Within HSE06 at r2SCAN's lattice, the silicon-lithium pair (Si_Ga–Li_Ga) in beta-gallia (charge 0, at a 4-fold site of Ga, C1 symmetry, local vibrational mode: the highest of 3, mainly a stretch of O-Si) (remark: its lab check passed, but had no case like this) is found to have a wave number within the harmonic approximation of 995 cm^-1. The hydrogen-nitrogen pair (H_i–N_O) in HfO2 (hafnium dioxide) (No. 29) (charge +2, at a 3-fold site of O, C1 symmetry, local vibrational mode: the highest of 4, mainly a stretch of N-H) was studied in DFT (r2SCAN), where its wave number within the harmonic approximation equals 3427 cm^-1, its harmonic frequency with the defect's H replaced by D equals 2502 cm^-1 and its localised-mode wavenumber in the harmonic approximation for ¹⁵N rather than ¹⁴N on the defect's N site equals 3420 cm^-1. Within r2SCAN+rVV10, the band of the antisymmetric Mg-F stretch of F bonded to three Mg (mixed with the Mg-F stretch of F bonded to three Mg; motion of the slab's own bonds; 15 modes per cell) on fluorinated MgO(111), with 13.1 bridging F per nm² (0.9 nm² cell) (remark: such values missed their lab check in r2SCAN+rVV10) is found to have an intensity-weighted average harmonic wavenumber of 414 cm^-1. Within rev-vdW-DF2, the band of the Zn-O stretch of O bonded to Hf and three Zn (mixed with the motion of the slab's own bonds; one mode per cell) at the reacting site after the step HfCl4 → HfCl3* + Cl* on bare ZnO(10-10) in the wurtzite structure (1.3 nm² supercell) (remark: such values missed their lab check in r2SCAN+rVV10; the product may have lower forms; less sure, as it couples to atoms that were held) is found to have a wave number (harmonic) of 435 cm^-1.